Simulation summary

When a (112̄0)-oriented surface of GeN₂Zn in R3m (d_slab = 9.7 Å) is calculated with GGA-PBE, the electron affinity is 5.10 eV.
When CaBe2Ge2 in P4/nmm is calculated with SevenNet-0 (machine-learned potential), the formation energy is -0.29 eV/atom.
When tetragonal O₄SrW is calculated with HSE06@PBE, the calculated band gap is 6.35 eV.
When the Cs_Rb defect in rubidium zinc arsenide (RbZn₄As₃) in P4/mmm (1-in-4 replacement) is calculated with TPSS (remark: doubtful: it includes the strain energy of another functional's geometry), the substitution energy is -0.08 eV.
We ran GGA-PBE on the (11-20) surface of Nb3VC2N2 in P-6m2 (5.4 Å film) and found that its work function is 3.43 eV.
We ran PW91 on intermetallic FeNi₄ in Immm and found that its magnetic moment is 0.99 μB/atom. When Fe0.2Ni0.8 (alloy, Fm-3m) is measured, the saturation moment per atom is 1.04 μB.
We ran MACE-MPA-0 (machine-learned potential) on a (100)-oriented surface of barium calcium zirconium oxide (BaCaZr₂O₆) in Imm2 (d_slab = 5.8 Å) and found that its surface energy is 0.83 J/m2.
When a (010)-oriented surface of oP10-B₄Fe (d_slab = 10.5 Å) is calculated with GGA-PBEsol (remark: doubtful), the surface energy is 3.88 J/m2.